| compound | system | method | remark | e²qQ/h for ⁶⁹Ga [MHz] | net spin within the atom's Voronoi cell [electrons] |
|---|---|---|---|---|---|
| Ga1 N1 | Fe_Ga-Li_Ga pair, charge +1, spin 3, about Cs symmetry, nucleus: Ga with 4 N at 1.93 to 1.95 Å, 4.54 Å from the atom with the most spin, mean of 2 alike | DD-PBE0 on HSE06 geometries | may be spin-contaminated | 13.6 | -0.005 |